r2SCAN predicts that the (001) surface of Ra₂ErO₃Cl (space group No. 129) (remark: 4f levels left out) has a semilocal ionisation energy of 5.67 eV and a semilocal electron affinity of 1.61 eV.